Task: estimate the DFT-r2SCAN result for the Y-Cr-Al compound YCr4Al8 (space group I4/mmm, #139).
Answer: magnetic moment per atom 0.0 μB per atom

Task: estimate the DFT-r2SCAN result for rubidium lithium iron sulfide (Rb2LiFe2S4) (space group C2/m, #12).
Answer: formation enthalpy -1.1 eV/atom

Q: What does DFT-HSE06 give for AgPbF8 (space group P-1)?
A: The formation enthalpy is -1.2 eV/atom.

Task: estimate the DFT-r2SCAN result for PmRh6BBi (space group F-43m, #216).
Answer: formation enthalpy -0.4 eV/atom

Task: estimate the DFT-PBE result for the Pt-Ga compound Pt5Ga2 (space group P4/mmm, #123).
Answer: magnetic moment per atom 0.0 μB per atom

Task: estimate the r2SCAN with independent particles and HSE06's gap, where absorption reaches 1 per μm result for sodium indium aluminum sulfide (NaInAl2S4) (space group P4/mcc, #124) (gap: HSE06, wavelength: 589, thickness: 500).
Answer: photon energy at which the absorption coefficient reaches 1 μm⁻¹ 0.97 eV

Q: What does PBE against the same mixture give for titanium oxide (Ti3O5) (space group C2/m, #12) (compare: mixture)?
A: The PBE energy relative to the mixture of competing phases is 5 meV atom⁻¹.

Task: estimate the r2SCAN+U+V result for lithium cobalt iron fluoride (LiCoFeF6) (space group P321, #150) (element: Co).
Answer: average linear-response Hubbard U (r2SCAN) 6.26 eV and metal–ligand ⟨V⟩ (LR, r2SCAN) 0.88 eV